Simulation summary

At the r²SCAN level, diffusion of the Ti self-interstitial along the Σ13 (510)[001] symmetric tilt grain boundary in rock-salt TiN (remark: not checked against measurements) shows a defect formation energy at the boundary minus that of the same defect in bulk TiN of -9.01 eV.